We ran PET-OMAD-S (machine-learned potential) on AlPd$_2$Ti (P6$_3$/mmc, no. 194) and found that its lowest optical phonon frequency at Γ (imaginary shown as negative) is 66.82 cm^-1.